Formula & Symmetry & Case & Functional & Remark & Computed G0W0 direct quasiparticle gap [eV] \\
\hline
barium indium oxide Ba$_{3}$In$_{2}$O$_{6}$ & I4/mmm & - & G0W0@r2SCAN & - & 3.17 \\
fluorite-type Br$_{2}$Sr & - & gap: G0W0 & G0W0@r2SCAN & - & 7.11 \\
F$_{3}$K$_{2}$MoNaO$_{3}$ & R3 & gap: G0W0 & G0W0@r2SCAN & - & 6.99 \\
KNdTi2O6 & Fm-3m & gap: G0W0 & G0W0@r2SCAN & 4f levels left out & 3.43 \\
SrCa(O2)2 & C2 & gap: G0W0 & G0W0@r2SCAN & - & 6.58 \\
BaInO$_{6}$WY & R3m & - & G0W0@r2SCAN & - & 3.13 \\
Na2WO4 & Fd-3m & gap: G0W0 & G0W0@r2SCAN & - & 7.91 \\
sodium magnesium scandium selenide NaMgScSe$_{3}$ & R3m & gap: G0W0 & G0W0@r2SCAN & - & 3.81 \\
CdNaO$_{4}$P & Pnma & gap: G0W0 & G0W0@r2SCAN & - & 6.17 \\
N$_{21}$Na$_{6}$Tl & R-3 & gap: G0W0 & G0W0@r2SCAN & may be a smaller cell's indirect gap & 6.61 \\
RbErSbF7 & Cmcm & gap: G0W0 & G0W0@r2SCAN & 4f levels left out & 7.92 \\
O$_{3}$RbTe & I4mm & gap: G0W0 & G0W0@r2SCAN & - & 3.00 \\